DFT results

intermetallic MgZr₂Rh (space group P4mm), at 6 GPa by hybrid DFT (HSE06) -> volume per atom 18.5 Å^3/atom
MgPb₂SSe₂ (space group Imm2) by PET-OMat-S (machine-learned potential) -> volume per atom 26.0 Å^3/atom